Simulation summary

r2SCAN+rVV10 predicts that an F atom (bonded to 3 Hf of the surface) of reacted ClF3 (split into ClF (on O) and 2 × F (on Hf)) on clean ($\bar{1}$11)-oriented monoclinic HfO$_2$ surface (surface coverage 0.76 nm⁻²) (remark: other products may be lower) has a shortest F–Hf bond length to the surface of 2.14 Å, a longest F–Hf bond length to the surface of 2.43 Å and a height h above the top non-H atom of the adsorbate-free slab of -0.7 Å.